Computed values

wurtzite aluminium antimonide (space group P6_3mc, no. 186), germanium substituting for aluminum (Ge_Al), Ge doping level: 5.56%
functional: HSEsol
largest spin moment on one atom: 0.115 μB

ordered PtSe1.75Te0.25 (space group Cm, no. 8), two-dimensional crystal, 1-layer
functional: PBE+D3(BJ)
remark: doubtful
electron affinity: 4.81 eV